| Formula | Symmetry | System | Method | Remark | Formation energy [eV] |
|---|---|---|---|---|---|
| ordered Ta2.5Nb0.5Rh | P-4m2 | neutral Ta-on-Rh antisite (Ta_{Rh}), 32 atoms per supercell, pure elements as reference | HSE06 hybrid DFT | doubtful: it includes the strain energy of another functional's geometry | 1.57 |
| Pb4SnS5 | C2/m | neutral native S interstitial (S_{i}), 30 atoms per supercell, pure elements as reference | LAK | doubtful: it includes the strain energy of another functional's geometry | 1.74 |
| TiW2Al5 | P4/mmm | neutral Al-on-Ti antisite (Al_{Ti}), 32 atoms per supercell, pure elements as reference | DFT (PBEsol) | - | 0.27 |
| ordered HfS0.25Se0.25Te1.5 | Pm | neutral O at an interstitial site (O_{i}), 24 atoms per supercell, pure elements as reference | HSE06+D3(BJ) | doubtful: it includes the strain energy of another functional's geometry | -3.97 |
| Nb2CrPt9 | P4/mmm | neutral vacant Pt site (Va_{Pt}) (site 3 of 4), 24 atoms per supercell, pure elements as reference | DFT (PBEsol) | - | 2.17 |
| AgNCO | Cmcm | neutral N-on-C antisite (N_{C}), 32 atoms per supercell, pure elements as reference | r²SCAN+D3(BJ)-ATM | - | 1.37 |
| Mg5AuZn2 | Fmmm | neutral vacant Mg site (Va_{Mg}) (6-fold site), 32 atoms per supercell, pure elements as reference | HSE06 hybrid DFT | doubtful: it includes the strain energy of another functional's geometry | 0.49 |
| ordered SnPtS1.5Se2.5 | P3m1 | neutral vacant Sn site (Va_{Sn}) (site 2 of 2), 48 atoms per supercell, pure elements as reference | vdW-DF-cx | doubtful: it includes the strain energy of another functional's geometry | 3.98 |